formula; symmetry; system; method; remark; result
a-In-Zn-O (cation ratio In:Zn = 1:1); -; "In atom (bonded to 5 O and 1 H; to 6 O without the defect; 2.00 Å from the defect) at an O vacancy holding one H (charge +1; as H on metal; the missing O was bonded to 1 In and 3 Zn; nearest metals Zn at 2.0 Å, In at 2.2 Å, Zn at 2.3 Å, In at 3.0 Å and Zn at 3.1 Å)"; LAK on r²SCAN geometries; "such values missed their lab check, which had only other elements; a learned potential made the glass; includes a lasting rearrangement of the glass"; quadrupole coupling C_Q of ¹¹⁵In -131 MHz
Mo substituting for Ru at the Σ3 (111)[1-10] symmetric tilt grain boundary in CsCl-type RuAl; -; with 6.49 solute atoms per square nanometre; LAK + Landauer transport; "the same calculation in r2SCAN missed its lab check on pure metals' clean boundaries; may not be converged"; "specific resistance added to the clean boundary's 1.77 fΩ m²; specific resistance 3.30 fΩ m²; mean electron reflection probability 82.1 %; Landauer conductance per area 0.2488 ×10¹⁵ S/m²"
tetragonal Nb4N3; I4/mmm, no. 139; Fe-for-N substitution (Fe_{N}), energetically preferred site among the inequivalent ones; r²SCAN; -; "Bader charge of Fe -1.53 e; magnetic moment of Fe 0 μB; relaxation volume 10.6 Å³; shortest Fe-Nb distance 2.28 Å"
zircon-type hafnium silicate; -; Pt at an interstitial site (Pt_{i}); r²SCAN; "the spin is unsure; a lower state may be missing"; "unpaired electrons (charge +4) 0.0; unpaired electrons (charge +3) 1; unpaired electrons (charge +2) 0.0; unpaired electrons (charge +1) 1; unpaired electrons (charge 0) 0.0; unpaired electrons (charge -2) 0.0"
bare Ir(111); -; band of the Zn-C stretch of CH2 bonded to C and Zn (one mode per cell) at the reacting site after the step ZnEt2 → ZnEt* + Et*, 1.0 nm² cell; r²SCAN+rVV10; the product may have lower forms; mean length of the stretching bonds 1.954 Å
a-In-Ga-O (cation ratio In:Ga = 2:1); -; "In atom (bonded to 6 O; 3.88 Å from the defect) at an O vacancy (charge 0; the missing O was bonded to 1 In and 2 Ga; nearest metals In at 1.5 Å, Ga at 1.9 Å, In at 3.2 Å, Ga at 3.2 Å and Ga at 3.4 Å)"; LAK on r²SCAN geometries; "such values missed their lab check, which had only other elements; a learned potential made the glass; includes a lasting rearrangement of the glass"; quadrupole coupling C_Q of ¹¹⁵In 329 MHz
a-Ga-Zn-O (cation ratio Ga:Zn = 2:1); -; "H atom (neighbours Zn at 1.75 Å (which has 4 O); nearest O at 2.53 and 2.64 Å; H at 0.922 Å) at an O vacancy holding two H (charge +1; as H2; the missing O was bonded to 2 Ga and 2 Zn; nearest metals Ga at 2.2 Å, Ga at 2.3 Å, Zn at 2.3 Å, Zn at 2.4 Å and Zn at 3.4 Å)"; r²SCAN; "a learned potential made the glass; this form is never the stable one in HSE06"; net s spin on the atom (in its PAW sphere) 0.043 electrons
cubic vanadium (V); Im-3m, no. 229; stretched along [111], otherwise unconstrained; r²SCAN; "not checked against measurements; in r2SCAN an instability sets in before the peak"; engineering tensile strain at the peak stress 37.5 %
α-cristobalite SiO2(101) with 4.9 single silanols per nm²; -; reaction OH* + AcOH → OAc* + H2O (surface group's replacement), 1.63 nm² cell; r²SCAN+rVV10; -; "highest occupied level of the slab (after the step, with any gaseous product gone, relative to vacuum) -7.61 eV; lowest unoccupied level of the slab (after the step, with any gaseous product gone, relative to vacuum) -1.77 eV; change in the cell's outward dipole (after the step, with any gaseous product gone, from the surface before the step) 0.25 e Å"
monoclinic hafnia; -; complex of a La-for-Hf substitution and a C-for-O substitution (La_{Hf}–C_{O}), O site type: 3 × Hf at mean 2.08 Å, spin polarization 1 μB at q = +2 and 2 μB at q = +1, metastable minimum used for q = +2; DD-r²SCAN; "it has rearranged away from the named sites; one charge is never the lowest (negative U); the host also self-traps holes; such values missed their lab check"; "vertical emission energy if radiative (hole capture at charge +1) 1.28 eV; vertical photoionization energy (hole release from charge +2) 4.24 eV"
O vacancy defect near the interface of an amorphous SiO2 film with a β-Ga2O3(-201) substrate; -; at a depth of 0.4 Å in amorphous SiO2 from interface 2, with 2 Ga and 1 Si nearest neighbors; TASK; "one site in one model; the same calculation in HSE06 missed its lab check"; effective correlation energy U (charge +1) 0.59 eV
bare ZnO(10-10) in the wurtzite structure; -; ordered monolayer of the sulfonic acid C18H38O3S (R-SO3H → RSO3* + H*, R = octadecyl, H* on a surface anion); optB88-vdW on rev-vdW-DF2 geometries; "not checked against measurements; a small difference, which magnifies errors"; "reaction energy per added molecule (on going from 2.39 to 2.98 per nm², negative if favourable) -4.9 eV; reaction energy per added molecule (on going from 2.98 to 3.98 per nm², negative if favourable) -4.6 eV"
homogeneous gas-phase silylation step RhCl3 + SiH2Cl2 → Rh(SiHCl2)Cl2 + HCl; -; -; CCSD(T)//ωB97X-D3(BJ); "not checked against measurements; a ground state's spin is unsure"; reaction enthalpy at 298 K -94.0 kJ/mol
O vacancy near the interface of amorphous HfO2 on monolayer WSe2; -; a-HfO2 side, 3.2 Å from interface 1, site with 3 Hf nearest neighbors; HSE06+D3(BJ); "one site in one model; the defect moves or rebonds away from this site"; "net spin moment (charge state +1) 1 μB; shortest distance across the vacancy, Hf-Hf (charge state +1) 3.49 Å; largest Hirshfeld spin of one atom, on Hf (charge state +1) 0.35 μB"
silicon (Si); -; complex of Pt on a lattice site and Bi on a lattice site (Pt_{Si}–Bi_{Si}), q = 0, S = 1/2, approximate Cs symmetry; HSE06; the ground state is unsure; "net spin on all the Bi atoms 0.14 electrons; net spin on all the Pt atoms 0.26 electrons; net spin on all the Si atoms 0.60 electrons"
polar orthorhombic (Pca21) Hf0.5Zr0.5O2 with Al on 3.12% of the cation sites and P on 3.12% of the cation sites; -; zero stress, one Hf15Zr15AlPO64 SQS supercell, best unconstrained minimum-energy path found for switching 32 f.u.; r²SCAN; "not checked against measurements; the saddle is unconfirmed"; switching barrier 9.0 meV per formula unit